DFT results

Task: estimate the DFT (PBEsol) result for the (11-25) twin boundary in WC-type TaN (remark: not checked against measurements).
Answer: γ_GB 3.006 J m-2

Task: estimate the DFT (PBEsol) result for antipolar o-ZrO2 (Pbca) with 3.12% Ba cation substitution compensated by 1.56% vacancies on the O sublattice (coherent with the (111) plane of the polar phase at +1% biaxial strain, in its own most stable orientation, one SQS supercell (Zr31BaO63)) (remark: not checked against measurements).
Answer: min(a_pc, b_pc, c_pc) 5.064 Å, intermediate axis length of the pseudocubic unit cell 5.123 Å and length of the longest pseudocubic cell edge 5.294 Å

Q: What does rev-vdW-DF2 give for TiF4/TiN(100) with mixed N/Ti termination?
A: The change in zero-point vibrational energy (ZPVE) upon adsorption is 0.02 eV, the q_Bader(ads) is -0.90 e, the adsorbate-induced work function change, one adsorbate per 1.07 nm² is 0.70 eV and the highest adsorbate normal-mode frequency (harmonic approximation) is 517 1/cm.

Q: What does DFT (r2SCAN) give for an In atom (neighbours O at 2.05, 2.10, 2.14, 2.16 and 2.58 Å; nearest metal Zn at 3.07 Å; 2.85 Å from the defect) at an O vacancy holding two H (charge +1; as one H on metal and a hydroxyl; the missing O was bonded to 1 In, 1 Ga and 1 Zn; nearest metals Ga at 1.7 Å, Zn at 2.0 Å, Zn at 2.9 Å, In at 3.0 Å and In at 3.6 Å) in low-density amorphous InGaZnO4 (5.24 g/cm³) (remark: a learned potential made the glass)?
A: The atomic s spin population ρ_s in the PAW sphere is 0.011 electrons, the atomic p spin population (PAW sphere) is 0.002 electrons and the d component of the site-projected spin magnetisation (PAW sphere) is 0.000 electrons.